Simulation summary

At the r²SCAN level, the (0001) surface of Rh6Sn5B2 (space group P-62m, no. 189) (terminated by half a layer of Sn2B, with 3 Rh beneath) shows a surface relaxation Δz of the outer Sn atoms (relative to the slab center, outward positive) of -0.25 Å and a surface relaxation Δz of the outer B atoms (relative to the slab center, outward positive) of -0.19 Å.
According to PBE0, a La-on-Zr substitution paired with a N-on-O substitution in zircon (ZrSiO4) (remark: La_Zr–N_O(+4) may not be converged; La_Zr–N_O(+3) may not be converged; the host may rearrange around La_Zr–N_O(+3); the host may rearrange around La_Zr–N_O(+4)) has a transition level (3+/4+) above Ev of 1.20 eV.